With DFT (PBE), we obtain for LuVO3 in Pnma a formation energy of -2.87 eV per atom. Calculations on CrBe3 in P63/mmc with r2SCAN meta-GGA yield a formation energy of 0.01 eV per atom. Calculations on Rb2NaLaP2 in Ibam with r2SCAN meta-GGA yield a formation energy of -0.82 eV per atom. Calculations on KCu4Te3S in R-3m with r2SCAN meta-GGA yield a formation energy of -0.33 eV per atom. With DFT (PBE), we obtain for YOs2P2 in I4/mmm a formation energy of -0.76 eV per atom. With r²SCAN+rVV10, we obtain for MgAl2Ge2N4 in P-3m1 a formation energy of -0.80 eV per atom. Calculations on NiGeAs in Pmn21 with r2SCAN meta-GGA yield a formation energy of -0.19 eV per atom. With r²SCAN+U+rVV10, we obtain for MnBr in R-3m a formation energy of -0.72 eV per atom.